First-principles data

Crystal; Symmetry; Functional; Electron band mass [m0]
orthorhombic AlB5N6; Amm2, No. 38; rev-vdW-DF2; 0.64